First-principles data

CsLaTe2 in R-3m by PBEsol => hole mass (harmonic mean over directions) 0.463 m_e, shear modulus (Hill average) 14.40 GPa, Young's modulus (Hill average) 36.60 GPa, elastic constant C11 45.87 GPa, elastic constant C12 14.02 GPa
CaPb2I6 in C2/m by rVV10 => hole mass (harmonic mean over directions) 0.703 m_e, shear modulus (Hill average) 7.50 GPa, Young's modulus (Hill average) 19.55 GPa, Poisson's ratio (Hill average) 0.304
LaLu4AgS8 in R3m by r2SCAN => hole mass (harmonic mean over directions) 1.014 m_e
KLiGa2S4 in I-4 by GAM (remark: doubtful) => hole mass (harmonic mean over directions) 1.454 m_e
CaSn2Te3 in P-3m1 by PBEsol => hole mass (harmonic mean over directions) 0.113 m_e, shear modulus (Hill average) 26.47 GPa, Young's modulus (Hill average) 66.33 GPa, elastic constant C11 77.54 GPa, elastic constant C12 20.78 GPa
scandium vanadate in P2/c by PBEsol => hole mass (harmonic mean over directions) 1.332 m_e, shear modulus (Hill average) 60.59 GPa, Young's modulus (Hill average) 161.9 GPa, Poisson's ratio (Hill average) 0.336, longitudinal speed of sound in a polycrystal 7.468 km/s
SrAl4S7 in C2/c by PBEsol (remark: doubtful) => hole mass (harmonic mean over directions) 0.938 m_e
CsMg4As3 in P4/mmm by MS0 => hole mass (harmonic mean over directions) 1.059 m_e
NaAlS2 in R-3m by PBEsol (remark: doubtful) => hole mass (harmonic mean over directions) 0.741 m_e
CaY2GeO6 in R-3 by PBEsol => hole mass (harmonic mean over directions) 1.595 m_e, shear modulus (Hill average) 64.16 GPa, Young's modulus (Hill average) 163.3 GPa, elastic constant C11 266.9 GPa, elastic constant C12 104.2 GPa
Y4S5Te in C2/m by r2SCAN => hole mass (harmonic mean over directions) 0.614 m_e
Rb4Se3S in P3m1 by HLE16 => hole mass (harmonic mean over directions) 2.147 m_e
zinc hexafluorostannate in Fm-3m by LAK (remark: doubtful) => hole mass (harmonic mean over directions) 1.292 m_e
Sc2GeSnO6 in R3 by MGGAC => hole mass (harmonic mean over directions) 2.202 m_e
MgLi2SiSSe3 in Cm by r2SCAN (remark: doubtful) => hole mass (harmonic mean over directions) 1.076 m_e
Fr2CuAgS4 in Amm2 by PBEsol => hole mass (harmonic mean over directions) 1.805 m_e, shear modulus (Hill average) 4.22 GPa, Young's modulus (Hill average) 11.67 GPa, highest zone-centre vibration of the computed cell 392.6 cm⁻¹, Poisson's ratio (Hill average) 0.384, longitudinal speed of sound in a polycrystal 2.300 km/s
Ge4I3Br5 in Cm by r2SCAN+rVV10 (remark: doubtful) => hole mass (harmonic mean over directions) 1.449 m_e
Cs2KNa3F6 in C2 by PBEsol (remark: doubtful) => hole mass (harmonic mean over directions) 2.275 m_e
LiHfPtAl in F-43m by LAK => hole mass (harmonic mean over directions) 0.614 m_e
BiSbTe2I2 in Pm by vdW-DF3-opt2 => hole mass (harmonic mean over directions) 0.594 m_e
HgZn2S2Se in Imm2 by SCAN+rVV10 => hole mass (harmonic mean over directions) 0.256 m_e
Sr3CaN2Br2 in R-3m by r2SCAN (remark: doubtful) => hole mass (harmonic mean over directions) 2.423 m_e
KRhO2 in R3m by r2SCAN => hole mass (harmonic mean over directions) 4.980 m_e
NaPt2Te3 in R-3m by TASK => hole mass (harmonic mean over directions) 0.437 m_e
CsLaSeTe in R3m by LDA => hole mass (harmonic mean over directions) 0.519 m_e
MgHgS2 in I-42d by r2SCAN => hole mass (harmonic mean over directions) 0.571 m_e
MoZnInF6 in P312 by HISS => hole mass (harmonic mean over directions) 2.375 m_e, largest spin moment on one atom 2.033 μB
Au2In2Te3Se in P1 by r2SCAN (remark: doubtful) => hole mass (harmonic mean over directions) 0.788 m_e
Bi3SbO2S4 in Cm by r2SCAN => hole mass (harmonic mean over directions) 0.629 m_e
Zr2Sn3S7Se3 in P3m1 by LDA => hole mass (harmonic mean over directions) 0.347 m_e
Li2MgGeSe2S2 in C2 by PBEsol => hole mass (harmonic mean over directions) 0.669 m_e, shear modulus (Hill average) 14.44 GPa, Young's modulus (Hill average) 38.37 GPa, highest zone-centre vibration of the computed cell 398.9 cm⁻¹, energy of mixing from Li2MgGeS4 and Li2MgGeSe4 in the I-4 structure 3.921 meV/atom, Poisson's ratio (Hill average) 0.329
ScAuS2 in P3m1 by r2SCAN (remark: doubtful: two programs disagree under PBEsol) => hole mass (harmonic mean over directions) 0.441 m_e